Computed values

Formula & Symmetry & Theory & Rigidity modulus [GPa] & Modulus of elasticity [GPa] & ν & ρ$_{calc}$ [g/cm3] & Bulk modulus [GPa] & Universal elastic anisotropy (A$_{U}$) \\
\hline
In$_{2}$PtRhMg$_{4}$ & No. 187 & r²SCAN & 28.4 & 76.7 & 0.35 & 6.68 & 84.0 & 0.83 \\